Calculated properties

At the r2SCAN level, NdCo2P2 (I4/mmm) shows a mean Bader charge (Nd) of 1.58 e, a mean Bader charge (Co) of 0.05 e and a mean Bader charge (P) of -0.84 e.